When the yttrium magnesium germanide Y$_6$Mg$_{23}$Ge (Fm$\bar{3}$m) is calculated with r2SCAN, the average volume per atom is 24 Å³ per atom. When the Sr-Ag-Au-Zn compound Sr$_2$Ag$_4$AuZn$_3$ (P$\bar{4}$m2) is calculated with r2SCAN, the ΔH$_f$ is -0.2 eV per atom. We ran r2SCAN on the Eu-Pd-Sn compound Eu$_3$Pd$_2$Sn$_2$ (Pbcm) and found that its Eu-projected spin moment magnitude from a calculation with spin-orbit coupling is 6.78 Bohr magnetons. When YTaO4 (P21/c) is calculated with r²SCAN shifted to the HSE06 gap, the zero-frequency electronic refractive index is 2.07, the electronic dielectric constant is 4.28, the 589 nm refractive index is 2.11, the long-wavelength birefringence is 0.055, the birefringence value (Δn) at λ = 589 nm is 0.060 and the Abbe's number is 36. When the La-Sc-Mg compound La$_4$ScMg$_5$ (P4/mmm) is calculated with r2SCAN, the magnetic moment is 0.0 μB/atom. When K4SeS (R-3m) is calculated with r²SCAN+rVV10, the m* of holes parallel to the (001) plane is 9.2 m_0. When the Sr-Ag-Ga compound Sr$_2$AgGa$_3$ (Fmmm) is calculated with r2SCAN, the reflectivity (450 nm) is 30 %, the reflectivity (550 nm) is 59 %, the reflectivity (633 nm) is 70 % and the reflectivity (650 nm) is 70 %. We ran r2SCAN on SrLa2Pd (Cmcm) and found that its V$_{zz}$(Sr) is -3.63 ×10²¹ V/m², its Sr quadrupolar asymmetry parameter η$_Q$ is 0.88, its magnitude of C$_Q$(Sr) is 26.8 MHz, its highest nuclear quadrupole resonance frequency of strontium is 4.17 MHz, its V$_{zz}$(La) is 6.30 ×10²¹ V/m² and its La quadrupolar asymmetry parameter η$_Q$ is 0.68. When beta-Bi$_2$Pd is calculated with r²SCAN+rVV10, the reflectivity (450 nm) is 62 %, the reflectivity (550 nm) is 61 %, the reflectivity (633 nm) is 62 % and the reflectivity (650 nm) is 63 %. When the Hf-Co-Zn compound Hf$_5$Co$_4$Zn (P4/mmm) is calculated with r2SCAN, the NN Hf–Co separation is 2.74 Å and the NN Hf–Zn separation is 2.84 Å. We ran r²SCAN+rVV10 on Cl$_6$F$_2$Mn (C2/m) and found that its Mn 3d partial density of states at the Fermi level per eV per Mn atom is 0.66, its Cl 3p partial density of states at the Fermi level per eV per Cl atom is 0.41 and its F 2p partial density of states at the Fermi level per eV per F atom is 0.17. When Ti3Ru2Ag (P4/mmm) is calculated with r2SCAN, the ρλ along the worst axis is 18.9 ×10⁻¹⁶ Ω m². We ran r2SCAN on wurtzite BeTe (P63mc) and found that its E(VB) − E(VB−1) is 0.00 eV. We ran r2SCAN on the yttrium nickel silicide Y$_3$Ni$_2$Si$_2$ (Immm) and found that its mean Bader charge on yttrium atoms is 1.65 e, its mean Bader charge on nickel atoms is -1.04 e and its mean Bader charge on silicon atoms is -1.43 e. When K4Tl3Cl8 (C2/m) is calculated with r²SCAN+rVV10, the mean K Bader volume is 20.4 Å3, the mean Tl Bader volume is 29.8 Å3 and the mean Cl Bader volume is 35.4 Å3. When Ba6Pd2I3Cl (C2/m) is calculated with r²SCAN+rVV10, the mean Bader charge on barium atoms is 1.22 e, the mean Bader charge on palladium atoms is -1.88 e, the mean Bader charge on iodine atoms is -0.88 e and the mean Bader charge on chlorine atoms is -0.91 e. When the Cr-Mn compound Cr$_3$Mn (Immm) is calculated with r2SCAN (remark: elastically unstable), the ρ is 6.43 g cm⁻³. When the Ba-Ni-Ga compound Ba$_4$NiGa$_3$ (Pmm2) is calculated with r2SCAN, the V$_{zz}$(Ni) is 2.80 ×10²¹ V/m², the Ni quadrupolar asymmetry parameter η$_Q$ is 0.38, the magnitude of C$_Q$(Ni) is 11.0 MHz and the highest nuclear quadrupole resonance frequency of nickel is 5.61 MHz. We ran r2SCAN on the potassium cadmium zirconium oxide K$_2$CdZrO$_4$ (P2/m) and found that its ΔH$_f$ is -2.3 eV per atom. We ran r²SCAN+rVV10 on the 121Sb Mössbauer spectrum of Sn4Sb2AsSe (Fmm2) and found that its Sb Mössbauer shift δ (w.r.t. InSb) is -1.09 mm/s and its eQV_zz(Sb) is -1.56 mm/s. When the Ti-Rh-Al compound Ti$_4$Rh$_5$Al (P4/mmm) is calculated with r2SCAN, the ρλ along the worst axis is 10.2 ×10⁻¹⁶ Ω m². We ran r²SCAN+rVV10 shifted to the HSE06 gap on C$_{10}$H$_7$F$_3$O$_3$ (P$\bar{1}$) and found that its direct absorption onset at α = 1 μm⁻¹ is 3.85 eV, its calculated absorption edge offset above E$_g$ is 0.09 eV, its direct absorption onset at α = 10 μm⁻¹ is 3.95 eV, its α$_{dir}$(589 nm) is 0.00 per μm and its photovoltaic efficiency limit of a 0.5 μm film from direct optical transitions is 0.2 %. When Mn$_2$O$_5$Si (Pnnm) is calculated with r²SCAN+U, the m$_e$* is 12.00 m_0. We ran r²SCAN+rVV10 on the cesium lithium aluminum antimonide Cs$_2$LiAlSb$_2$ (Ibam) and found that its E above hull is 0.0 meV per atom, its cohesive energy per atom is 2.76 eV per atom, its ρ is 4.41 g cm⁻³ and its energy of formation including the spin-orbit interaction is -0.672 eV per atom.